We ran DD-r2SCAN on Ge substituting for Zn in zinc-blende SZn (energetically preferred configuration in each charge state) (remark: not checked against measurements) and found that its transition level above valence band (+2/+1) is 1.88 eV, its pressure coefficient of the transition level's height above the valence band (+2/+1) is 1 meV/GPa and its pressure coefficient of the transition level's depth below the conduction band (+2/+1) is 61 meV/GPa.
When O interstitial near the SiO<sub>2</sub>/Si<sub>3</sub>N<sub>4</sub> interface (1.9 Å from interface 1 in a-SiO<sub>2</sub>, bonded to 2 Si for q = +2 and to 2 Si for q = -2) is calculated with hybrid DFT (HSE06) (remark: one site in one model), the net spin moment (charge state -2) is 0.00 μB, the length of the O atom's shortest bond, to Si (charge state -2) is 1.627 Å and the intrinsic atomic orbital (IAO) charge of the O atom (charge state -2) is -0.92 e.
When an O atom (bonded to 3 In and 1 Ga; 2.94 Å from the defect) at interstitial H (charge -1; as a hydroxyl; nearest metals In at 2.4 Å, Zn at 2.5 Å, Ga at 2.6 Å, Zn at 2.9 Å and In at 3.0 Å) in InGaZnO<sub>4</sub> in the amorphous state is calculated with DFT (r2SCAN) (remark: such values missed their lab check; a learned potential made the glass; the structure isn't a minimum in HSE06; it may ionize in a larger cell; metals trap two of the electrons, and in HSE06 such forms are almost never as stable as charge +1), the quadrupole coupling C_Q of ¹⁷O is 3.74 MHz and the field-gradient asymmetry η is 0.51.
We ran PBE0-D3(BJ)//ωB97X-D3(BJ) on the gas-phase dissociative electron attachment e⁻ + ZrF(OH)3 → ZrF(OH)2 + OH⁻ (remark: not checked against measurements) and found that its thermochemical threshold energy at 0 K is 3.70 eV.
When substitutional As on one Si site 2.7 Å below the Si-terminated IrSi(011) surface (lattice parameters b < a < c) is calculated with rev-vdW-DF2, the height of As above the clean surface's top atoms is -2.58 Å, the displacement of As from the lattice site is 0.12 Å, the distance from As to the nearest Ir is 2.44 Å, the distance from As to the nearest Si is 2.84 Å, the Bader charge of As is 0.39 e and the largest displacement of a host atom is 0.27 Å.
When Si on Y's site in cubic Y2O3 in Ia-3 (charge -1, on the Y site with 6 O at 2.25 to 2.33 Å, atom: Si with 3 O at 1.70 to 1.71 Å and 3 Y at 2.90 to 3.01 Å, part of the defect) is calculated with HSE06 ΔSCF on r2SCAN geometries (remark: such values missed their lab check; the frozen core may make Si's shifts 10 to 20% too large), the core-level Si 2p binding-energy shift (relative to Si on Y's site at charge +1) is -1.86 eV.
We ran rev-vdW-DF2 on the reaction Co(tmeda)Cl* → Co(tmeda)* + Cl* on Co/Si-terminated CoSi(100) (tmeda: tetramethylethylenediamine) (remark: this method puts whole depositions too far uphill) and found that its reaction energy (each species adsorbed separately) is 0.52 eV.
When CH<sub>3</sub>* dissociation to CH<sub>2</sub>* + H* over ε-TaN(10-11) with N termination is calculated with harmonic transition-state theory on rev-vdW-DF2 (remark: this method missed its lab check on barriers), the log10 of the forward rate constant in s⁻¹ (200 °C) is 7.3, the log10 of the forward rate constant in s⁻¹ (300 °C) is 8.1, the log10 of the forward rate constant in s⁻¹ (400 °C) is 8.7 and the log10 of the backward rate constant in s⁻¹ (300 °C, per site at unit coverages) is 2.4.
When gaseous PtMe(cod) (name: (1,5-cyclooctadiene)(methyl)platinum) is calculated with ωB97X-D3(BJ), the Hirshfeld charge on the Pt atom is 0.24 e, the Hirshfeld charge on the methyl ligand is -0.26 e, the Hirshfeld charge on the 1,5-cyclooctadiene ligand is 0.02 e, the Hirshfeld spin population on the Pt atom is 0.72, the Hirshfeld spin population on the methyl ligand is 0.09 and the Hirshfeld spin population on the 1,5-cyclooctadiene ligand is 0.20.
When the reaction O-H* + Ru(EtCp)2 → O-Ru(EtCp)* + EtCpH (Ru(EtCp)2 = bis(ethylcyclopentadienyl)ruthenium) on amorphous Al<sub>2</sub>O<sub>3</sub> with 7.2 OH/nm² (10 Pa gas pressure, 1.11 nm² cell) is calculated with transition-state theory on rev-vdW-DF2//r2SCAN+rVV10 (remark: this method missed its lab check on sticking probabilities; one patch of a glass that a learned potential made; the slab has a lower form), the log10 of the reverse rate constant in s⁻¹ (250 °C) is 8.8 and the log10 of the reaction probability per collision (250 °C) is -16.1.
When V_O with added H near the a-HfO<sub>2</sub>/a-In<sub>2</sub>O<sub>3</sub> interface (0.0 Å into the a-HfO<sub>2</sub> from interface 1) is calculated with HISS (remark: one site in one model; a lower structure may be missing; the passivant doesn't stay bonded at the defect; includes a wider rearrangement of the stack; its depth differs with its charge; not checked against measurements), the passivation reaction energy (negative if exothermic) exchanging atoms with H2 molecules (Fermi level at mid-gap of amorphous In2O3) is -2.77 eV.
When a self-supporting film (orientation (100), thickness 0.69 nm) of AsNb in I4<sub>1</sub>md (4-layer slab) is calculated with DFT (r2SCAN) (remark: not checked against measurements), the excess energy over the bulk crystal (0 K) is 0.733 eV/atom and the excess energy per nominal surface area (0 K) is 2.30 J/m².